{"formula": "Sc4Ru3Fe", "sg": "#139", "case": "(100) surface, t_film = 4.5 Å", "xc": "HSE06", "remark": "doubtful: it includes the strain energy of another functional's geometry", "surface energy [J/m²]": 1.86}
{"formula": "RhNi3", "sg": "#221", "case": "(111) surface, t_film = 8.2 Å", "xc": "HSEsol", "remark": "doubtful: it includes the strain energy of another functional's geometry", "surface energy [J/m²]": 1.52}
{"formula": "BaN3Cl", "sg": "#11", "case": "(010) surface, t_film = 4.4 Å", "xc": "PBEsol", "surface energy [J/m²]": 0.27}
{"formula": "CuTa2O6", "sg": "P-1", "case": "(100) surface, 10.9 Å film", "xc": "r2SCAN", "remark": "not the ground state", "surface energy [J/m²]": 0.92}
{"formula": "CuGaAl", "sg": "#129", "case": "(100) surface, t_film = 16.3 Å", "xc": "HSE06", "remark": "doubtful: it includes the strain energy of another functional's geometry", "surface energy [J/m²]": 1.16}
{"formula": "Ca2Pd3Sb", "sg": "#194", "case": "(10-10) surface, t_film = 9.7 Å", "xc": "PET-OMat-S (machine-learned potential)", "surface energy [J/m²]": 0.85}
{"formula": "Nb2TiVO8", "sg": "#44", "case": "(010) surface, t_film = 10.0 Å", "xc": "HSE06", "remark": "doubtful: it includes the strain energy of another functional's geometry", "surface energy [J/m²]": 0.72}
{"formula": "BaPd2Ga", "sg": "#194", "case": "(10-10) surface, t_film = 11.4 Å", "xc": "PET-OMat-S (machine-learned potential)", "surface energy [J/m²]": 0.93}